Computed values

Q: What does Meep, on r2SCAN+U with the gap of HSE06 give for Ti2V4O9 [P-3c1]?
A: The extinction ratio of the wire grid at 365 nm is 2.1 dB and the WGP transmission T (λ = 365 nm) is 81 %.

Q: What does Meep, on r2SCAN give for the barium copper arsenide BaCu4As3 [P4/mmm, No. 123]?
A: The extinction ratio of the wire grid at 365 nm is 20.0 dB and the WGP transmission T (λ = 365 nm) is 69 %.

Task: estimate the Meep, on r2SCAN result for Y6SbO12 [R-3, No. 148].
Answer: extinction ratio of the wire grid at 365 nm 0.0 dB and WGP transmission T (λ = 365 nm) 96 %

Task: estimate the Meep, on r2SCAN result for the Ca-Al compound Ca3Al [P63/m, No. 176].
Answer: extinction ratio of the wire grid at 365 nm 12.3 dB and WGP transmission T (λ = 365 nm) 56 %

Q: What does Meep, on r2SCAN give for Ca3AgZn [Pmc21]?
A: The extinction ratio of the wire grid at 365 nm is 6.8 dB and the WGP transmission T (λ = 365 nm) is 48 %.

Q: What does Meep, on r2SCAN give for Mg2Ni5B4 [C2/m]?
A: The extinction ratio of the wire grid at 365 nm is 21.7 dB and the WGP transmission T (λ = 365 nm) is 64 %.

Task: estimate the Meep, on r2SCAN result for the Fe-Co compound Fe3Co7 [P4/mmm, No. 123].
Answer: extinction ratio of the wire grid at 365 nm 36.2 dB and WGP transmission T (λ = 365 nm) 67 %

Task: estimate the Meep, on r2SCAN+rVV10 result for the Ac-Mg-Zn compound Ac3Mg2Zn9 [Immm, No. 71].
Answer: extinction ratio of the wire grid at 365 nm 27.4 dB and WGP transmission T (λ = 365 nm) 70 %

Q: What does Meep, on r2SCAN give for Sc6As5Te [C2/m, No. 12]?
A: The extinction ratio of the wire grid at 365 nm is 29.7 dB and the WGP transmission T (λ = 365 nm) is 65 %.

Q: What does Meep, on r2SCAN give for lutetium nickelate [Pnma, No. 62] (gap: own, wavelength: 365, period: 100, width: 30, height: 150)?
A: The extinction ratio of the wire grid at 365 nm is 7.8 dB and the WGP transmission T (λ = 365 nm) is 67 %.

Task: estimate the Meep, on r2SCAN result for the gallium hafnium nitride Ga2Hf5N3 [R-3m, No. 166].
Answer: extinction ratio of the wire grid at 365 nm 24.5 dB and WGP transmission T (λ = 365 nm) 66 %

Task: estimate the Meep, on r2SCAN result for the strontium tungsten nitride Sr2W2N5 [Ima2, No. 46] (gap: HSE06, wavelength: 365, period: 100, width: 30, height: 150).
Answer: extinction ratio of the wire grid at 365 nm 25.2 dB and WGP transmission T (λ = 365 nm) 67 %

Task: estimate the Meep, on r2SCAN result for the Er-Hg-Tl compound Er5HgTl3 [P63/mcm, No. 193].
Answer: extinction ratio of the wire grid at 365 nm 22.0 dB and WGP transmission T (λ = 365 nm) 65 %

Task: estimate the Meep, on r2SCAN result for the molybdenum arsenide Mo5As4 [I4/m, No. 87].
Answer: extinction ratio of the wire grid at 365 nm 39.1 dB and WGP transmission T (λ = 365 nm) 64 %

Task: estimate the Meep, on r2SCAN result for Ti2GeN [P63/mmc, No. 194].
Answer: extinction ratio of the wire grid at 365 nm 27.0 dB and WGP transmission T (λ = 365 nm) 65 %

Task: estimate the Meep, on r2SCAN+rVV10 result for 1T-titanium diselenide.
Answer: extinction ratio of the wire grid at 365 nm 25.7 dB and WGP transmission T (λ = 365 nm) 67 %

Task: estimate the Meep, on r2SCAN result for Heusler VCo2Si.
Answer: extinction ratio of the wire grid at 365 nm 39.3 dB and WGP transmission T (λ = 365 nm) 70 %

Q: What does Meep, on r2SCAN give for the barium copper arsenide Ba3Cu4As4 [C2/m, No. 12]?
A: The extinction ratio of the wire grid at 365 nm is 25.5 dB and the WGP transmission T (λ = 365 nm) is 66 %.

Q: What does Meep, on r2SCAN give for Ti6ON2 [P-31m, No. 162]?
A: The extinction ratio of the wire grid at 365 nm is 30.4 dB and the WGP transmission T (λ = 365 nm) is 65 %.

Q: What does Meep, on r2SCAN give for the Pr-Zn compound PrZn5 [P6/mmm, No. 191]?
A: The extinction ratio of the wire grid at 365 nm is 34.1 dB and the WGP transmission T (λ = 365 nm) is 70 %.

Q: What does Meep, on r2SCAN give for the Th-Rh compound Th7Rh3 [P63mc, No. 186]?
A: The extinction ratio of the wire grid at 365 nm is 26.3 dB and the WGP transmission T (λ = 365 nm) is 66 %.

Q: What does Meep, on r2SCAN with the gap of HSE06 give for monoclinic bismuth chromite?
A: The extinction ratio of the wire grid at 365 nm is 1.1 dB and the WGP transmission T (λ = 365 nm) is 95 %.

Q: What does Meep, on r2SCAN give for VAs6O12 [R-3]?
A: The extinction ratio of the wire grid at 365 nm is 10.4 dB and the WGP transmission T (λ = 365 nm) is 69 %.

Task: estimate the Meep, on r2SCAN+rVV10 with the gap of HSE06 result for zinc-blende indium arsenide [F-43m, No. 216].
Answer: extinction ratio of the wire grid at 365 nm 22.3 dB and WGP transmission T (λ = 365 nm) 69 %

Task: estimate the Meep, on r2SCAN+U with the gap of VASP's G0W0 from r2SCAN result for Fe2TiO5 [Cmcm] (gap: G0W0, wavelength: 365, period: 100, width: 30, height: 150).
Answer: extinction ratio of the wire grid at 365 nm 8.2 dB and WGP transmission T (λ = 365 nm) 83 %

Q: What does Meep, on r2SCAN give for the Pd-Ag compound Pd4Ag3 [R-3m, No. 166]?
A: The extinction ratio of the wire grid at 365 nm is 21.6 dB and the WGP transmission T (λ = 365 nm) is 65 %.

Q: What does Meep, on r2SCAN give for hexagonal Co2Ge [P63/mmc]?
A: The extinction ratio of the wire grid at 365 nm is 25.2 dB and the WGP transmission T (λ = 365 nm) is 65 %.

Task: estimate the Meep, on r2SCAN+rVV10 result for AuBe5-type Ni5Hf.
Answer: extinction ratio of the wire grid at 365 nm 28.2 dB and WGP transmission T (λ = 365 nm) 66 %

Q: What does Meep, on r2SCAN+rVV10 give for the barium bismuth antimonide Ba2BiSb2 [Immm, No. 71] (gap: HSE06, wavelength: 365, period: 100, width: 30, height: 300)?
A: The extinction ratio of the wire grid at 365 nm is 54.4 dB and the WGP transmission T (λ = 365 nm) is 47 %.

Task: estimate the Meep, on r2SCAN+rVV10 with the gap of HSE06 result for the indium aluminum oxide InAlO2 [Pna21, No. 33].
Answer: extinction ratio of the wire grid at 365 nm 21.5 dB and WGP transmission T (λ = 365 nm) 69 %

Q: What does Meep, on r2SCAN give for BaPd5 [P6/mmm]?
A: The extinction ratio of the wire grid at 365 nm is 21.9 dB and the WGP transmission T (λ = 365 nm) is 65 %.

Task: estimate the Meep, on r2SCAN result for the Y-Pt-Al compound YPt2Al2 [P4/nmm, No. 129].
Answer: extinction ratio of the wire grid at 365 nm 18.6 dB and WGP transmission T (λ = 365 nm) 65 %